GGA-PBEsol gives the (112̄0) rhombohedral ordered ScSe₀.₅S₀.₅ surface (R3m, no. 160) (10.9 Å film) a specific surface energy of 1.27 J/m^2.

r2SCAN+D4 predicts that the (100) orthorhombic ordered Mg₀.₅Zn₀.₅O surface (Pmma, no. 51) (19.1 Å film) has a specific surface energy of 1.12 J/m^2.

SevenNet-0 (machine-learned potential) predicts that the (100) tetragonal Ni₂CuIn surface (I4/mmm, no. 139) (7.7 Å film) has a specific surface energy of 1.29 J/m^2.

EAM (force field) gives the (100) surface of Ti2Al5 (C2/m) (5.7 Å film) a specific surface energy of 1.27 J/m^2.

HSE gives the (10-10) surface of LaScNi2Ga2 (P-3m1) (11.0 Å film) (remark: doubtful: it includes the strain energy of another functional's geometry) a specific surface energy of 1.62 J/m^2.

r2SCAN+SOC gives the (100) monoclinic ScZr₂Au₆ surface (C2/m, no. 12) (8.6 Å film) (remark: doubtful: it includes the strain energy of another functional's geometry) a specific surface energy of 1.87 J/m^2.

BEEF-vdW predicts that the (101̄0) hexagonal Sc₆ZnTe₂ surface (P6̄2m, no. 189) (13.3 Å film) (remark: doubtful: it includes the strain energy of another functional's geometry) has a specific surface energy of 0.90 J/m^2.

GGA-PBEsol predicts that the (101) tetragonal BaScAs surface (P4/nmm, no. 129) (4.0 Å film) has a specific surface energy of 0.71 J/m^2.

PET-OMAD-S (machine-learned potential) gives the (101) surface of Ca5Mg4Y (P4/mmm) (11.4 Å film) a specific surface energy of 0.63 J/m^2.

HSE gives the (010) monoclinic RbLiCdS₂ surface (C2/m, no. 12) (6.3 Å film) a specific surface energy of 0.43 J/m^2.

r2SCAN+SOC gives the (010) triclinic Ta₁₀Nb₃ surface (P1̄, no. 2) (16.2 Å film) (remark: doubtful: it includes the strain energy of another functional's geometry) a specific surface energy of 2.88 J/m^2.

r2SCAN+SOC gives the (100) tetragonal RuSn₂ surface (I4/mcm, no. 140) (12.7 Å film) a specific surface energy of 1.13 J/m^2.

PBEsol+SOC gives the (110) surface of Sc2IrCo (Fm-3m) (4.4 Å film) (remark: doubtful: it includes the strain energy of another functional's geometry) a specific surface energy of 1.81 J/m^2.

GGA-PBEsol gives the (100) tetragonal YIr₂GaSi surface (P4/nmm, no. 129) (6.1 Å film) a specific surface energy of 1.84 J/m^2.

r²SCAN predicts that the (100) surface of ScAlGe (Cmcm) (7.9 Å film) has a specific surface energy of 1.31 J/m^2.

GGA-PBEsol predicts that the (001) monoclinic Mg₈Rh₂Au surface (C2/m, no. 12) (18.5 Å film) has a specific surface energy of 1.47 J/m^2.